[DFT-r2SCAN] PbPtN (P42/mmc, No. 131) (remark: doubtful: two programs disagree under PBEsol): unit cell dimension c = 8.225 Å, average of the 4 shortest interatomic distances from the Pb site = 2.785 Å